| compound | space group | system | theory | remark | result | experiment |
|---|---|---|---|---|---|---|
| ZrSb2 | Fddd | - | GGA-PBEsol | - | density of states within about 0.2 eV of the Fermi level 0.645 states/eV per atom | - |
| spinel FeCr2S4 | Fd-3m | -1% biaxial strain in the (001) plane | GGA-PBE | not the ground state | magnetic moment 1.4 μB per atom | unstrained FeCr2S4 (spinel, Fd-3m): saturation moment per atom 0.227 μB |
| Re2Si | I4/mmm | - | GGA-PBEsol | - | density of states within about 0.2 eV of the Fermi level 0.406 states/eV per atom; mean Fermi velocity 6.515 10⁵ m/s; shear modulus (Hill average) 158.9 GPa; Young's modulus (Hill average) 412.7 GPa; elastic constant C11 556.0 GPa; elastic constant C12 210.9 GPa | - |
| Mn2KCs2O4 | Cmcm | - | PBE+U | - | volume 22 Å³ per atom | - |
| ZnSnSeTe | R3m | - | LDA | - | elastic constant C44 -14.55 GPa | - |
| Zn2SSe | P3m1 | biaxially strained by +3% in the (0001) plane | GGA-PBE | without LO-TO splitting | highest zone-center phonon 280 cm⁻¹ | - |
| L12 TiPt3 | Pm-3m | +2.4% biaxial strain in the (001) plane | MEAM (force field) | - | energy relative to the unstrained cell 12.70 meV/atom; mean in-plane stress, positive in tension 5.134 GPa | - |
| GeSi5C5Sn | Cm | - | GGA-PBEsol | - | density of states within about 0.4 eV of the Fermi level 0.103 states/eV per atom | - |
| SiO2 | Pccn | (100)-plane biaxial strain: +3%, cell clamped out of plane | r²SCAN | - | hole mass (harmonic mean over directions) 2.646 m_e; mean in-plane stress, positive in tension 8.181 GPa | - |
| CoFeCaP2 | I-4m2 | in the CaFeCoAs2 lattice | GGA-PBE | - | mean distance to the nearest neighbour 2.439 Å; mean distance from the P site to its 4 nearest neighbours 2.245 Å | - |
| GaInAsSb | P3m1 | - | r²SCAN | - | volume 29 Å³ per atom | - |
| Hf3ZrO8 | I-42m | - | GGA-PBE | - | lattice constant a 5.103 Å; lattice constant c 10.54 Å; density 9.133 g/cm³; mean distance to the nearest neighbour 2.071 Å | - |
| Ni3CoSi4 | Pm | uniaxial [010] strain of +2% | GFN1-xTB (tight binding) | doubtful: it relaxed to a cell whose proportions differ from the given one's by over 8% | energy relative to the unstrained cell 1.147 meV/atom; uniaxial stress, positive in tension 1.382 GPa | - |
| Ca2Y2CAs2 | P-6m2 | - | AM05 | doubtful | density of states within about 0.2 eV of the Fermi level 0.106 states/eV per atom | - |
| CdCl2 | R-3m | biaxially strained by -0.75% in the (0001) plane | rev-vdW-DF2 | - | energy relative to the unstrained cell 0.823 meV/atom; mean in-plane stress, positive in tension -0.500 GPa | - |
| CdPb4Se5 | I4/mmm | - | GFN1-xTB (tight binding) | - | elastic constant C44 11.65 GPa; Poisson's ratio (Hill average) 0.323 | - |